cubic BN, vacant nitrogen site, charge 0, spin 1/2, about D2d symmetry, nucleus: B with 3 N at 1.53 to 1.60 Å, with the most spin, mean of 4 alike by hybrid DFT (HSE06) (remark: in a test radical the isotropic part was over 25% off the all-electron value) -> a_iso(¹¹B) 114 MHz, A_dip(¹¹B) (A∥ = A_iso + 2A_dip) 13.5 MHz
4H-SiC, oxygen replacing carbon next to boron replacing carbon, 4H polytype, charge 0, spin 1/2, on the hexagonal site of C and the quasi-cubic site of C, about Cs symmetry, nucleus: B with 4 Si at 1.89 to 1.96 Å, part of the defect, 3.16 Å from the atom with the most spin by hybrid DFT (HSE06) (remark: in a test radical the isotropic part was over 25% off the all-electron value) -> a_iso(¹¹B) -1.33 MHz, A_dip(¹¹B) (A∥ = A_iso + 2A_dip) 0.67 MHz
α-quartz SiO2, nitrogen replacing oxygen next to boron replacing silicon, charge +1, spin 1/2, about C1 symmetry, nucleus: B with 2 O at 1.32 to 1.33 Å and 1 N at 1.54 Å, part of the defect, 1.54 Å from the atom with the most spin by DD-PBE0 on HSE06 geometries -> a_iso(¹¹B) -24.0 MHz, A_dip(¹¹B) (A∥ = A_iso + 2A_dip) 2.80 MHz, ¹¹B quadrupolar coupling constant C_Q 3.65 MHz, spin density integrated over the atom's Voronoi cell -0.007 electrons
diamond cubic Si (Fd-3m), Au on Si's site next to B on Si's site, charge +1, spin 1/2, about C3v symmetry, nucleus: B with 3 Si at 2.06 Å and 1 Au at 2.23 Å, part of the defect and with the most spin by DD-PBE0 on HSE06 geometries (remark: sensitive to the k-mesh) -> a_iso(¹¹B) 18.1 MHz, A_dip(¹¹B) (A∥ = A_iso + 2A_dip) 15.0 MHz, ¹¹B quadrupolar coupling constant C_Q 0.61 MHz, spin density integrated over the atom's Voronoi cell 0.244 electrons